1. Hf$_5$TiC$_2$N$_4$ (P$\bar{3}$m1), neutral Ti antisite on the Hf site (site 2 of 3), 36-atom cell: r²SCAN+SOC density of states within about 0.4 eV of the Fermi level 0.271 states/eV per atom
2. Pd5AuAs (P4/mmm): r²SCAN density of states within about 0.4 eV of the Fermi level 0.507 states/eV per atom
3. Nb2BGe (P63/mmc), Si substituting for Ge, 1 in 8: optPBE-vdW density of states within about 0.4 eV of the Fermi level 0.473 states/eV per atom
4. paramontroseite vanadium dioxide: HSE06 density of states within about 0.4 eV of the Fermi level 0.003 states/eV per atom, largest spin moment on one atom 0.880 μB
5. Ti$_2$TaMo$_3$ (P3m1), neutral Mo vacancy (next to 3 Mo, 3 Ta and 2 Ti), 36-atom cell: GGA-PBEsol density of states within about 0.4 eV of the Fermi level 1.087 states/eV per atom
6. La2Rh3AlSi4 (P-4m2), neutral Si vacancy (site 2 of 3), 30-atom cell: WC (remark: doubtful: the average over energy may be far from the value at the Fermi level itself, and can even change the other way) density of states within about 0.4 eV of the Fermi level 0.574 states/eV per atom
7. Sc$_3$Cu$_2$Ga$_3$ (Cmcm): HLE17 density of states within about 0.4 eV of the Fermi level 0.796 states/eV per atom
8. Ca$_3$LaY$_3$Te$_8$ (R$\bar{3}$m), neutral Ca vacancy, 30-atom cell: LDA density of states within about 0.4 eV of the Fermi level 0.232 states/eV per atom
9. YCu$_4$Ga$_8$ (C2/m): optPBE-vdW density of states within about 0.4 eV of the Fermi level 0.294 states/eV per atom
10. SrMg$_4$Pd$_2$ (P4$_2$/mnm): r²SCAN density of states within about 0.4 eV of the Fermi level 0.399 states/eV per atom
11. TiNb12Al3 (Pmmm), neutral Al-on-Nb antisite (site 4 of 5), 32-atom cell: optB88-vdW density of states within about 0.4 eV of the Fermi level 1.040 states/eV per atom
12. Pb2HfNbO6 (I4mm), neutral O vacancy (site 2 of 3), 30-atom cell: GGA-PBEsol density of states within about 0.4 eV of the Fermi level 0.341 states/eV per atom
13. V$_3$Cr$_4$ (R3m): r²SCAN density of states within about 0.4 eV of the Fermi level 0.819 states/eV per atom
14. TaNbCo (Fmmm), Zn substituting for Co, 1 in 12: r²SCAN+rVV10 density of states within about 0.4 eV of the Fermi level 0.918 states/eV per atom
15. Cu$_2$Cr$_3$TaS$_8$ (P2/m), Al incorporated on the Cr sublattice (site 2 of 2), 1 in 6: r²SCAN (remark: not the ground state) density of states within about 0.4 eV of the Fermi level 0.124 states/eV per atom, spin polarisation near the Fermi level -2.25 %, net spin moment of the cell 14.98 μB, largest spin moment on one atom 2.934 μB
16. Cu$_7$GaSi$_2$ (I4/mmm): HSE06 density of states within about 0.4 eV of the Fermi level 0.244 states/eV per atom
17. Fe$_3$Al (triiron aluminide) (Fm$\bar{3}$m), Ni incorporated on the Al sublattice, 1 in 8: TM density of states within about 0.4 eV of the Fermi level 0.927 states/eV per atom, spin polarisation near the Fermi level -48.61 %, net spin moment of the cell 55.57 μB, largest spin moment on one atom 2.442 μB
18. V$_2$W$_3$C$_2$N$_3$ (P3m1), B incorporated on the N sublattice (next to 6 W), 1 in 12: GGA-PBEsol density of states within about 0.4 eV of the Fermi level 0.217 states/eV per atom
19. Hf2Zr2S7Te (Pm): LDA density of states within about 0.4 eV of the Fermi level 0.158 states/eV per atom
20. Au2Ag7InSn2 (P3m1), neutral In vacancy, 48-atom cell: HSE06 density of states within about 0.4 eV of the Fermi level 0.263 states/eV per atom
21. Ti$_2$STe$_3$ (Pm): r²SCAN+SOC density of states within about 0.4 eV of the Fermi level 0.436 states/eV per atom
22. AlTaC2 (P3m1), Ge substituting for Al, 1 in 9: GGA-PBEsol density of states within about 0.4 eV of the Fermi level 0.217 states/eV per atom
23. SrMgPdZn (R3m), neutral Mg vacancy, 32-atom cell: BEEF-vdW density of states within about 0.4 eV of the Fermi level 0.473 states/eV per atom
24. La2Co2GeSi (P4mm), Ga substituting for Ge, 1 in 4: HSE06 density of states within about 0.4 eV of the Fermi level 0.417 states/eV per atom, spin polarisation near the Fermi level 4.80 %, net spin moment of the cell 8.838 μB, largest spin moment on one atom 1.618 μB